Simulation summary

| Formula | System | Functional | Result |
|---|---|---|---|
| antipolar o-Hf0.5Zr0.5O2 (Pbca) with 12.5% of cation sites occupied by Sc and 6.25% by Mo | σ = 0, single SQS configuration, Hf13Zr13Sc4Mo2O64 | r2SCAN+rVV10 | effective CN of Sc 6.7; mean bond length around Sc 2.161 angstrom; effective CN of Hf 6.8; mean bond length around Hf 2.131 angstrom; effective CN of Zr 6.7; mean bond length around Zr 2.140 angstrom |
| Sc/Mo co-doped tetragonal ZrO2 (P42/nmc) with 12.5% Sc and 6.25% Mo on the cation sites | σ = 0, single SQS configuration, Zr26Sc4Mo2O64 | r2SCAN+rVV10 | effective CN of Sc 6.7; mean bond length around Sc 2.174 angstrom; effective CN of Zr 6.7; mean bond length around Zr 2.154 angstrom; effective CN of Mo 4.2; mean bond length around Mo 1.812 angstrom |
| (Sc, Cl)-codoped Pbcn ZrO2 with 3.12% of the cations replaced by Sc and 1.56% of the anions by Cl | σ = 0, single SQS configuration, Zr31ScO63Cl | r2SCAN+rVV10 | effective CN of Sc 5.1; mean bond length around Sc 2.106 angstrom; effective CN of Zr 5.7; mean bond length around Zr 2.096 angstrom; effective CN of Cl 3.6; mean bond length around Cl 2.549 angstrom |
| Pca2₁ ZrO2 with 12.5% Sc on cation sites, compensated by vacancies on 3.12% of O sites | film constrained in plane to the (001) net of the polar phase, biaxially strained by +2%, own lowest-energy orientation, alloy modeled by one Zr28Sc4O62 SQS | r2SCAN+rVV10 | effective CN of Sc 6.0; mean bond length around Sc 2.139 angstrom; effective CN of Zr 6.4; mean bond length around Zr 2.145 angstrom; effective CN of O 3.3; mean bond length around O 2.146 angstrom |